First-principles data

When the 180° domain wall on the (11-20) plane in wurtzite CuI (armchair polarity-inversion boundary at +3% biaxial strain across the c axis) is calculated with r²SCAN (remark: not checked against measurements), the wall energy is 41.9 mJ/m², the barrier for the whole wall to move one step is 52.2 mJ/m² and the change in polarization across the wall is 48.7 μC/cm².
We ran rev-vdW-DF2 on the band of the bend of OH bonded to Si (the highest in wavenumber of 3 such; 2 modes per cell) on amorphous Si2N2O surface terminated with 1.7 NH2, 3.4 OH and 3.4 NH groups per nm² (1.2 nm² surface cell) (remark: such values missed their lab check in r2SCAN+rVV10; one small patch, and a learned potential made the glass) and found that its harmonic wavenumber (intensity-weighted mean) is 1000 cm-1.
We ran r²SCAN on an In atom (bonded to 5 O; 3.12 Å from the defect) at interstitial H (charge +1; as a hydroxyl; nearest metals In at 2.5 Å, In at 2.8 Å, In at 2.9 Å, In at 3.1 Å and In at 3.1 Å) in amorphous InGaZnO_x (In/Ga/Zn molar ratio 3/1/1) (remark: not checked against measurements; a learned potential made the glass; without the cell's charged background, about 0.2 eV higher per unit of positive charge; with the core hole its sign may differ) and found that its initial-state In 1s binding-energy shift (relative to its element's mean in the defect-free film) is 0.03 eV and its initial-state In 1s binding-energy shift (relative to the same atom without the defect) is -0.15 eV.
When CH3CH(a) → CH2CH(a) + H(a) on the Rh(111) facet is calculated with harmonic transition-state theory on rev-vdW-DF2 (remark: this method missed its lab check on barriers), the log10 of the forward rate constant in s⁻¹ (200 °C) is 7.9, the log10 of the forward rate constant in s⁻¹ (300 °C) is 8.8, the log10 of the forward rate constant in s⁻¹ (400 °C) is 9.4 and the log10 of the backward rate constant in s⁻¹ (300 °C, per site at unit coverages) is 7.7.
When substitutional Pd on the Mo site in freestanding 2H-MoTe2 monolayer is calculated with r2SCAN+rVV10 (remark: such values missed their lab check), the transition level above valence band (0/-1) is 0.86 eV, the transition level below conduction band (0/-1) is 0.32 eV, the transition level relative to the vacuum level (0/-1) is -4.22 eV, the transition level above valence band (-1/-2) is 1.58 eV, the transition level below conduction band (-1/-2) is -0.41 eV and the transition level relative to the vacuum level (-1/-2) is -3.50 eV.
We ran rev-vdW-DF2//r2SCAN+rVV10 on the removal of one surface atom as RuCl4(g) on clean Ru(0001) surface after uptake of 5.3 Cl atoms/nm² (0.76 nm² supercell) (remark: not checked against measurements; an upper bound) and found that its removal energy (at the easiest site found, with any ligands taken from the surface) is 10.35 eV.
When the Pt_Si-C_i complex in diamond cubic elemental silicon (charge +1, spin 1/2, about Cs symmetry, nucleus: Si with 4 Si at 2.34 to 2.36 Å, 3.19 Å from the atom with the most spin, mean of 2 alike) is calculated with PBEsol on HSE06 geometries, the net spin on the atom (in its Voronoi cell) is 0.036 electrons.
When a Cl atom (in Cl3Ti; bonded to Ti, and to 2 Hf of the surface) of reacted TiCl4 (split into Cl3Ti (on Hf and O) and Cl (on Hf)) on bare, unpassivated (001) surface of the monoclinic polymorph of HfO2 (at a coverage of 0.95/nm²) is calculated with PBEsol ΔSCF on r2SCAN+rVV10 geometries (remark: not checked against measurements; the surface is metastable, as it has a lower form; other products may be lower), the core-level Cl 2p3/2 binding-energy shift (relative to Cl bonded to Ti in gaseous TiCl4) is -0.59 eV.
When the step in which adsorbed CH3C(N)NC(CH2)CHO and adsorbed O react to give adsorbed CH3C(N)NC(CH2)CO and adsorbed OH on Cu(111) is calculated with rev-vdW-DF2, the C-H distance in the transition state (breaking bond) is 1.36 Å, the H-O distance in the transition state (forming bond) is 1.30 Å, the magnitude of the transition state's imaginary frequency (rigid slab) is 1410 cm-1, the net Bader charge on the adsorbate in the transition state is -1.92 e and the zero-point correction to the forward barrier is -0.14 eV.
We ran PBE0-D3(BJ)/SMD//B3LYP-D4 on the aqueous reaction with reactants H2O2 and Ge(OH)3(OSiH3) and products Ge(OH)3(OOH) and SiH3(OH) (purely implicit solvation in pure water, undissociated molecules at 1 M) (remark: checked against only a few measurements) and found that its Gibbs energy of reaction at 25 °C is 22.5 kJ/mol.
We ran r2SCAN on HSE06 geometries on interstitial N in 4H-SiC [P63mc] (4H polytype, charge 0, spin 1/2, about Cs symmetry, nucleus: C with 1 N at 1.37 Å and 2 Si at 1.79 Å, with the most spin) and found that its net spin on the atom (in its Voronoi cell) is 0.664 electrons.
We ran r²SCAN on barium and tantalum co-doped ZrO2, monoclinic P21/c polymorph, 3.12% and 6.25% of cation sites respectively (fully relaxed, single Zr29Ta2BaO64 SQS) (remark: not checked against measurements) and found that its mean optical permittivity is 4.91.